Computed values

near-interface Hf-O bond in amorphous HfO2 on 1L MoS2, 2.1 Å into the amorphous HfO2 from interface 1, total charge 0, reaction: Hf-O + HF → Hf-F + H-O; HSE06+D3(BJ) (remark: one path at one site in one model; a doubtful saddle; no saddle lies above both ends; not checked against measurements); transition-state energy relative to the isolated neutral site and gas-phase HF: 0.27 eV
oxygen monovacancy in the near-interface region of HfO2/SiO2 on (001) Si0.5Ge0.5 under Si-matched in-plane strain, 0.3 Å into the Si0.5Ge0.5 from interface 1, the upper (001) face of Si0.5Ge0.5 against SiO2, total charge 0, reaction: Si-Si + HF → Si-F + H-Si; DFT-HSE06 (remark: one path at one site in one model; an end point may not be fully relaxed; more than one step, with one saddle converged; not checked against measurements); transition-state energy relative to the isolated neutral site and gas-phase HF: 1.70 eV
regular In-O bond near the interface of Al2O3 on cation-terminated In0.5Ga0.5As(001), 0.5 Å into the amorphous Al2O3 from interface 1, the upper cation-terminated (001) face of In0.5Ga0.5As against Al2O3, total charge 0, reaction: among the atoms of In-O + HF, a step that breaks In-O and F-H and forms O-H; HISS (remark: one path at one site in one model; a more direct path may be much lower; not checked against measurements); transition-state energy relative to the isolated neutral site and gas-phase HF: 0.75 eV